First-principles data

At the PBEsol level, Na<sub>2</sub>O<sub>6</sub>SiTe (R3, rhombohedral) shows an electron effective mass of 0.51 electron masses.
According to rVV10, LuScS2BrCl (Pmm2) has an electron effective mass of 1.59 electron masses.
According to r2SCAN, MoSnS2Te2 (C2) (remark: doubtful) has an electron effective mass of 0.56 electron masses.
At the LDA level, gallium aluminum selenide (GaAlSe<sub>3</sub>) (Cc, monoclinic) shows an electron effective mass of 0.17 electron masses.